First-principles data

According to PBEsol on HSE06 geometries, a complex of Se on a lattice site and Se on a lattice site in Si (silicon) (charge +1, spin 1/2, about D3d symmetry, nucleus: Se with 3 Si at 2.40 Å, part of the defect, 2.4 Å from the atom with the most spin, mean of 2 alike) (remark: probably depends on the cell's size; sensitive to the k-mesh; the isotropic part lacks core polarization; in a test radical the isotropic part was over 25% off the all-electron value) has a selenium-77 isotropic hfcc of 486 MHz and an axial part b of the ⁷⁷Se hyperfine interaction (A∥ = a_iso + 2b) of 2.13 MHz.